When CIn2OV4 (#164) is calculated with PBEsol+DMFT, the max. long-lived d moment (PM state) is 0.277 μB, the max. d-shell μ_inst is 1.846 μB and the mass enhancement m*/m is 1.353.
When PbCu2O3 (lead copper oxide) (#65) (keeping the BaCu2O3 lattice) is calculated with HSE06 (remark: doubtful: a control may not isolate what it is meant to, or may not be quite as described), the frequency of the lowest Γ-point optical mode (negative values denote imaginary frequencies) is -191.1 cm^-1.
When Ca5Bi2O2 (calcium bismuth oxide) (#123) is calculated with PBEsol, the formation enthalpy is -1.84 eV atom⁻¹.
We ran MACE-MPA-0 (machine-learned potential) on intermetallic RuIr5 (#65) and found that its formation enthalpy is -0.02 eV atom⁻¹.
We ran r2SCAN on intermetallic MgLuAu2Zn2 (#164) (keeping the MgLaAu2Zn2 lattice) and found that its ρ_0λ along c is 13.58 10⁻¹⁶ Ω m².
When PtAl6 (C2/m) is calculated with r2SCAN, the ⟨d_NN⟩ (Pt site, 12-fold coordination) is 2.762 angstrom.
When intermetallic V5Ni (#65) (external pressure of 3 GPa) is calculated with N12, the V/N is 12.3 Å3/atom.
We ran HSE06 on Hf2CdN (hafnium cadmium nitride) (#63) (remark: without LO-TO splitting) and found that its maximum zone-center phonon frequency (no LO-TO splitting) is 557 cm^-1.
We ran PBEsol on AlAs6BGa2Y2 (#5) and found that its highest zone-center phonon frequency of the computed cell is 501.6 cm^-1.
When BaLaTe2 (barium lanthanum telluride) (#166) is calculated with vdW-DF-cx (remark: without LO-TO splitting), the maximum zone-center phonon frequency (no LO-TO splitting) is 145 cm^-1.
We ran r2SCAN on Cs2H5KOZr (#107) (under uniaxial strain of -1% in the [100] direction) and found that its static relative permittivity is 9.9.
We ran LDA on MgAl2Se4 (magnesium aluminum selenide) (#66) and found that its hole effective mass (harmonic mean over directions) is 0.732 m₀.
When CsRbMg2As2 (cesium rubidium magnesium arsenide) (#99) is calculated with DD-r2SCANH, the theoretical minimum vertical band gap is 2.277 eV.
We ran optB88-vdW on GeMgSe2 (#164) and found that its θ_D from the mean sound velocity is 315.7 K.
We ran PBEsol on GdRbO2 (gadolinium rubidium oxide) (#166) and found that its highest spin moment of any atom is 6.857 μB.
We ran HSE06 on Hg2GeSiBi4 (I-4) and found that its formation enthalpy is 0.20 eV atom⁻¹.
We ran HSE06 on Na4ZnAs2 (R-3m) (-1.6% biaxial strain in the (0001) plane) and found that its theoretical E_g is 1.18 eV.
When RhAlBr6 (C2) is calculated with HSE06+D3 (remark: without LO-TO splitting), the maximum zone-center phonon frequency (no LO-TO splitting) is 317 cm^-1.
We ran r2SCAN on AlN (aluminum nitride) (#160) (+1.6% [0001] uniaxial strain, lateral dimensions fixed) and found that its theoretical E_g is 4.45 eV. As measured, unstrained AlN (2H, P63mc) has a band gap of 6.2 eV (300 K).
We ran MACE-MPA-0+D3(BJ) (machine-learned potential) on monoclinic dicopper tin trisulfide and found that its frequency of the lowest Γ-point optical mode (negative values denote imaginary frequencies) is 54.29 cm^-1.
We ran PBEsol on InGaB2N4 (I-42m) (+0.8% biaxial strain in the (110) plane) and found that its frequency of the lowest Γ-point optical mode (negative values denote imaginary frequencies) is 201.6 cm^-1, its average κ_L at room temperature is 33.10 W/m·K and its isotopically pure lattice thermal conductivity κ_pure at room temperature, averaged over x, y and z is 33.62 W/m·K.
We ran HSE06 on WRu3Si4 (R3) and found that its theoretical E_g is 0.00 eV.
We ran r2SCAN on Sc2Ir3Zn (P-3m1) and found that its DOS near E_F (about ±0.2 eV) is 0.305 states/eV per atom, its Drude plasma energy ħω_p averaged over directions is 5.941 eV, its basal-plane Drude plasma energy ħω_p is 5.919 eV, its bare c-axis plasma frequency ω_p,c is 5.984 eV, its direction-averaged resistivity scaling figure of merit (ρ_0λ) is 12.09 10⁻¹⁶ Ω m² and its (ρλ)_ab is 12.14 10⁻¹⁶ Ω m².
We ran AM05 on TiPtGe (titanium platinum germanide) (#187) (remark: doubtful) and found that its mean Fermi speed is 2.643 10⁵ m/s.
We ran HSE12s on Mo3B4 (Immm) (remark: without LO-TO splitting) and found that its maximum zone-center phonon frequency (no LO-TO splitting) is 804 cm^-1.
We ran PET-OMat-S (machine-learned potential) on AuPt2Zn (P4/mmm) and found that its elastic stiffness coefficient c44 is 61.80 GPa, its ν (Hill average) is 0.386, its speed of sound (longitudinal, polycrystalline) is 3.752 km/s, its shear sound speed (polycrystalline) is 1.616 km/s and its θ_D from the mean sound velocity is 216.9 K.
We ran r2SCAN+D4 on SrCaO2 (strontium calcium oxide) (#115) and found that its static relative permittivity is 6.8.
When AsIn4PSb2 (#160) (external pressure of 2 GPa) is calculated with GAM, the V/N is 31.9 Å3/atom.
We ran r2SCAN on CoNbO3 (R-3) and found that its formation enthalpy is -2.11 eV atom⁻¹.
We ran r2SCAN on AgAsAuCs4P (#8) and found that its ρ_calc is 5.451 g/cm3, its nearest-neighbor distance averaged over all atoms is 3.073 angstrom, its length of lattice vector a is 7.945 angstrom, its b-axis lattice constant is 11.07 angstrom, its unit cell dimension c is 6.530 angstrom and its angle β between the conventional lattice vectors a and c is 90.17 degrees.
When intermetallic NiCu (#59) is calculated with PBEsol, the V/N is 10.8 Å3/atom.
When intermetallic Hf2WPd (#123) (+4.5% [110] uniaxial strain, lateral dimensions fixed) is calculated with TPSS, the DOS near E_F (about ±0.2 eV) is 0.747 states/eV per atom and the mean Fermi speed is 4.010 10⁵ m/s.